{"formula": "TaN", "sg": "Fm-3m, no. 225", "case": "free-standing 1.1 nm thick (100) film, 5-monolayer film, J ∥ [001], 300 K", "xc": "PBEsol on rescaled r2SCAN geometries", "remark": "not checked against measurements", "ballistic conductance per width (Fermi level shifted by -0.2 eV) [G₀/nm]": 12.9, "ballistic conductance per width (Fermi level shifted by -0.1 eV) [G₀/nm]": 12.8, "ballistic conductance per width (Fermi level shifted by +0.1 eV) [G₀/nm]": 14.9, "ballistic conductance per width (Fermi level shifted by +0.2 eV) [G₀/nm]": 14.7}
{"formula": "gaseous SiCl2(OEt)", "case": "name: dichloro(ethoxo)silicon", "xc": "binary-encounter-Bethe (BEB) theory on G0W0 levels//ωB97X-D3(BJ)", "remark": "this method missed its lab check", "peak total electron-impact ionization cross section [Å²]": 16.9}
{"formula": "chlorinated α-Al2O3(0001), with 5.1 terminal Cl and 5.1 bridging OH per nm²", "case": "surface Al atom (bonded to 3 O and 2 Cl; 1.9 Å below the adsorbate-free surface's top heavy atom) beside the adsorbed product of the step O-H* + Zr(NMe2)4 → O-Zr(NMe2)3* + HNMe2, coverage 0.73 per nm²", "xc": "r2SCAN on r2SCAN+rVV10 geometries", "remark": "the product may have lower forms", "Bader charge of Al (ground state) [e]": 2.47, "Bader charge of Al (with the core hole, counting its charge) [e]": 2.78}
{"formula": "Pt", "sg": "Fm-3m, no. 225", "case": "Br trapped at a vacancy, nearest neighbors of Br: 12 Pt", "xc": "PBEsol on rescaled r2SCAN geometries", "remark": "not checked against measurements; run without spin, though r2SCAN would give the crystal moments; the small cell strains the interstitial, raising its energy", "binding energy of interstitial Br to the vacancy (positive if they attract, without zero-point energy) [eV]": 5.16, "binding energy of interstitial Br to the vacancy (positive if they attract, with zero-point energy from r2SCAN) [eV]": 5.20}
{"formula": "CH3CH2I* → CH2CH2I* + H* on Ru(0001) with 1.9 chd per nm²", "case": "1.59 nm² cell, chd: 1,3-cyclohexadiene", "xc": "optB88-vdW//rev-vdW-DF2", "remark": "the same calculation in rev-vdW-DF2 missed its lab check on clean surfaces' barriers; only an estimate, as no saddle converged; a reactant or product has no intact minimum; further bonds break past the saddle", "activation barrier from the adsorbed reactant [eV]": 1.15}
{"formula": "H-covered InN(0001) surface", "case": "reaction AlCl3(g) + H* → AlCl2* + HCl(g) (exchange with a surface group; the molecule's Cl atom bonds to the surface group's H atom, and the rest of the molecule stays on the surface) at a surface In atom, fractional H surface coverage 0.75, slab supercell with 1.30 nm² surface area per side", "xc": "RPBE//r2SCAN+rVV10", "remark": "not checked against measurements", "adsorption energy before reaction (negative if bound) [eV]": -0.73, "reaction energy (from the separated reactants to the separated products) [eV]": 0.25, "reaction energy (from the separated reactants to the adsorbed products, before desorption) [eV]": 0.32, "desorption energy of the gaseous product [eV]": -0.07}
{"formula": "surface reaction SiH2I2_ad → SiH2I_ad + I_ad on Si-terminated CoSi2(111) in the presence of 5.4 coadsorbed Co per nm²", "case": "cell cross-section 1.12 nm^2", "xc": "harmonic transition-state theory on r2SCAN+rVV10//rev-vdW-DF2", "remark": "the same calculation in rev-vdW-DF2 missed its lab check on clean surfaces' barriers; the saddle has no imaginary mode on a rigid slab; may include the slab's own magnetism; the barrier may be too low, as DFT didn't follow the whole path; an earlier saddle may be higher", "log10 of the reaction probability per collision from the gas (300 °C)": 0.0}
{"formula": "short-circuited Ru(0001)/HfO2(111)/Ru(0001) capacitor with a polar Pca2_1 film", "case": "6 cation planes thick, hcp Ru strained to fit the film, abrupt single-domain model, polarization counted from cubic fluorite, with 1/2 O removed for each outermost cation at its top interface, at the top electrode", "xc": "LDA on r2SCAN+rVV10 geometries", "remark": "the same calculation in r2SCAN+rVV10 missed its lab check; includes any change in the interface's bonding", "change in the electron barrier on polarization switching (pointing away from the electrode minus toward it) [eV]": 0.08}
{"formula": "homogeneous gas-phase protolytic reaction between NbI5 and H2O2 producing Nb(OOH)I4 and HI", "xc": "ωB97X-D3(BJ)", "reaction entropy at 298 K and 1 bar [J/(mol K)]": -16.4, "zero-point contribution to the reaction enthalpy [kJ/mol]": -8.7}
{"formula": "tetragonal P4mm BaTiO3 (001) grown on a SrO-terminated SrRuO3(001) bottom electrode and capped with an Ag(001) top electrode, in short circuit", "case": "17 cation planes thick, ending in TiO2, cubic perovskite SrRuO3 and fcc Ag strained to fit the film, abrupt single-domain model, polarized away from the top interface, reached by spontaneous reversal from the opposite polarity, at the interface that the polarization points toward", "xc": "r2SCAN+rVV10", "remark": "not checked against measurements", "distance from the film's outermost cations to the electrode's first plane [Å]": 1.88, "buckling of the electrode's first plane [Å]": 0.14, "Bader charge of the nearer half of the electrode [e/nm²]": 0.45, "mean Bader charge of the film's outermost O [e]": -1.32, "greatest height of the film's O beyond its outermost cations [Å]": -0.11}
{"formula": "hydroxylated β-Ga2O3(010), with 5.8 terminal OH and 5.8 bridging OH per nm²", "case": "reaction O-Sn(OMe)3* + H2O → O-Sn(OH)(OMe)2* + MeOH (co-reactant's ligand exchange; following O-H* + Sn(OMe)4 → O-Sn(OMe)3* + MeOH; the grafted Sn is bonded to two O and one OH of the surface), 1.37 nm² cell", "xc": "transition-state theory on r2SCAN+rVV10", "remark": "this method missed its lab check on barriers", "log10 of the rate of crossing the barrier in s⁻¹ (from the gas at 1 Torr, per free site, 100 °C)": -3.0, "log10 of the rate of crossing the barrier in s⁻¹ (from the gas at 1 Torr, per free site, 200 °C)": -2.0, "log10 of the rate of crossing the barrier in s⁻¹ (from the gas at 1 Torr, per free site, 300 °C)": -1.4, "log10 of the rate of crossing the barrier in s⁻¹ (from the gas at 1 Torr, per free site, 400 °C)": -1.0, "log10 of the rate constant of crossing the barrier in s⁻¹ (from the adsorbed state, 100 °C)": -1.0, "log10 of the rate constant of crossing the barrier in s⁻¹ (from the adsorbed state, 200 °C)": 1.7}
{"formula": "W(110)/a-SiO2/W(110) (+1.8 O/nm²)", "case": "W atom (bonded to 2 O at 2.10 to 2.18 Å and 8 W at 2.66 to 3.21 Å; bonded to the added O; in the electrode's outer plane) at interstitial O (1.2 Å outside the electrode's outer plane) in a stack", "xc": "DFT-r2SCAN", "remark": "one small model of the interface; the stack has a lower, rebuilt form", "Bader charge of W (ground state) [e]": 0.63}